DFT results

ωB97M-V//PBE0-D3(BJ) gives the gas-phase reaction InMe2(vinyl) → InHMe2 + C2H2 (remark: not checked against measurements) a 298 K reaction enthalpy of 157.4 kJ/mol, a reaction Gibbs free energy at 298 K and 1 bar of 118 kJ/mol, a reaction Gibbs free energy at 500 K and 1 bar of 89 kJ/mol and a reaction Gibbs free energy at 700 K and 1 bar of 59 kJ/mol.

ωB97M(2)//PBE0-D3(BJ) gives the gas-phase reaction NiCp2 + HF → NiCpF + CpH (remark: not checked against measurements) a 298 K reaction enthalpy of 93.1 kJ/mol.

ωB97M-V//ωB97X-D3(BJ) predicts that the gas-phase reaction SiCl3(CH2CH2CH3) + Si(OOH)(OSiH3)3 → Si(OSiH3)3(OOSiCl2(CH2CH2CH3)) + HCl (second reactant: a molecular model of a hydroperoxide; surface modeled: silica) (remark: not checked against measurements) has a ΔH_r(T = 298 K) of -15.6 kJ/mol, a Gibbs free energy change for the reaction at 100 °C and 1 bar of 6.1 kJ/mol, a Gibbs free energy change for the reaction at 200 °C and 1 bar of 12.7 kJ/mol, a Gibbs free energy change for the reaction at 300 °C and 1 bar of 19.3 kJ/mol and a Gibbs free energy change for the reaction at 400 °C and 1 bar of 26.0 kJ/mol.

r2SCAN-D4//ωB97X-D3(BJ) gives the gas-phase addition of CH₃OH to MoOCl₃ to form Mo(CH₃O)(OH)Cl₃ (remark: not checked against measurements) a ΔH_r(T = 298 K) of -44.7 kJ/mol.